Simulation summary

At the HSE06 level, IrSn2 in Fm-3m, cubic shows a near-Fermi-level density of states (DOS, window half-width ≈ 0.4 eV) of 0.362 states/eV per atom. At the EV93 level, Ti substituting for Ta in Ta2Sn in I4/mmm (1 in 18) shows a near-Fermi-level density of states (DOS, window half-width ≈ 0.4 eV) of 0.515 states/eV per atom. According to PBEsol, substitutional bismuth on the titanium site (Bi_Ti) (site 1 of 4) in HfTi4NbN6 in P3m1, trigonal (1 in 16) has a near-Fermi-level density of states (DOS, window half-width ≈ 0.4 eV) of 0.411 states/eV per atom. At the PBEsol level, Zr3ZnIn2 in P4/mmm, tetragonal shows a near-Fermi-level density of states (DOS, window half-width ≈ 0.4 eV) of 0.701 states/eV per atom.